Simulation summary

Task: estimate the PBEsol result for Li<sub>2</sub>SrTa<sub>2</sub>Se<sub>7</sub> (I4/mmm).
Answer: density of electronic states g(E) within roughly 0.4 eV on either side of the Fermi level 0.280 states/eV per atom

Q: What does PBE+D3(BJ) give for In<sub>4</sub>Ga<sub>4</sub>SSe<sub>7</sub> (P3m1)?
A: The electron band mass is 0.11 m_e.

Task: estimate the HSE06 result for trigonal KMgBiH₆ (P3m1).
Answer: calculated minimum vertical band gap 3.906 eV

Task: estimate the PBE result for Na<sub>2</sub>WF<sub>4</sub>Cl<sub>2</sub> (P4/mmm).
Answer: density of electronic states g(E) within roughly 0.2 eV on either side of the Fermi level 0.870 states/eV per atom

Task: estimate the PBE+D3(BJ) result for Ca4Bi2O (I4/mmm) (-3% uniaxial strain along [001]).
Answer: calculated band gap 0.57 eV

Task: estimate the PBE result for InBiO<sub>4</sub> (Cmcm) (remark: doubtful: it includes the strain energy of another functional's geometry).
Answer: heat of formation -0.89 eV/atom

Q: What does MACE-MPA-0 (machine-learned potential) give for thorium monosilicide (Pm-3m)?
A: The heat of formation is -0.43 eV/atom.
In the lab, ThSi (orthorhombic, Pnma) shows a formation enthalpy of -128 kJ/mol (298 K).

Q: What does SevenNet-l3i5+D3(BJ) (machine-learned potential) give for sodium lanthanum disulfide (I4<sub>1</sub>/amd)?
A: The cell volume per atom is 24.5 A^3/atom.

Q: What does MACE-MPA-0 (machine-learned potential) give for stannous sulfide (Fm-3m) (using the GeS cell parameters)?
A: The C<sub>11</sub> is 248.6 GPa, the C<sub>12</sub> is 53.82 GPa and the C<sub>44</sub> is -10.67 GPa.

Q: What does PBE+D3(BJ) give for TiPtS<sub>2</sub>Se<sub>2</sub> (P2/m) (using the SnPtS<sub>2</sub>Se<sub>2</sub> cell parameters)?
A: The lowest q = 0 optical phonon frequency ν<sub>opt</sub> (minus sign if imaginary) is -112.2 1/cm.

Q: What does r2SCAN give for PbSi<sub>3</sub> (P2/m)?
A: The density of electronic states g(E) within roughly 0.2 eV on either side of the Fermi level is 0.065 states/eV per atom.

Q: What does AM05 give for SrPbPBr (Pmm2) (remark: without LO-TO splitting)?
A: The ω<sub>max</sub>(Γ) is 277 1/cm.

Task: estimate the PET-OMAD-S (machine-learned potential) result for rock-salt hafnium(IV) carbide (Fm-3m) (remark: without LO-TO splitting).
Answer: ω<sub>max</sub>(Γ) 401 1/cm

Q: What does PBE give for Hf2Zr4C3N3 (C2/m)?
A: The min. Zr–1NN distance is 2.297 Å and the longest Zr bond length in the first coordination shell is 2.360 Å.

Q: What does rev-vdW-DF2 give for ZrSn<sub>2</sub>S<sub>6</sub> (C2/m) (-0.75% biaxial strain parallel to (001))?
A: The electron band mass is 0.71 m_e.

Task: estimate the AM05 result for HfZr<sub>3</sub>S<sub>8</sub> (P1).
Answer: cell volume per atom 19.7 A^3/atom